First-principles data

Task: estimate the RPBE//rev-vdW-DF2 result for the reaction RhCp(CO)2* + O* → RhCp(CO)* + CO2* on Rh(111) precovered with 5.1 O per nm² (1.57 nm² cell) (remark: the barrier may be too high, as the path starts above the reactants' lowest state).
Answer: activation barrier with respect to the separately adsorbed reactants 1.45 eV

Task: estimate the rev-vdW-DF2 result for the reaction Al(CH3)3* + MoBr4* → Al(CH3)3Br* + MoBr3* on Mo(110) (remark: this method missed its lab check; close to its periodic image, so may depend on the cell's size; only an estimate, as no saddle converged; a reactant or product has no intact minimum).
Answer: activation barrier with respect to the separately adsorbed reactants 0.27 eV

Task: estimate the RPBE//rev-vdW-DF2 result for the reaction Ir(cod)(Cp)* + O* → Ir(cod)* + cyclo[CH(O)CHCHCHCH]* on Ir(111) (cod: 1,5-cyclooctadiene) (remark: the path may rise further; only an estimate, as no saddle converged).
Answer: activation barrier with respect to the separately adsorbed reactants 2.13 eV

Q: What does RPBE//rev-vdW-DF2 give for the conversion of adsorbed CHC and adsorbed oxygen into adsorbed C2 and adsorbed OH on Ru(10-11)?
A: The activation barrier with respect to the separately adsorbed reactants is 1.63 eV.

Q: What does RPBE//rev-vdW-DF2 give for the surface reaction TiHBr3_ads + H_ads → TiBr3_ads + H2_ads on Al-terminated Al3Ti(110) (remark: the saddle is only one stage's, and another may be higher; DFT didn't follow the whole path)?
A: The activation barrier with respect to the separately adsorbed reactants is 0.79 eV.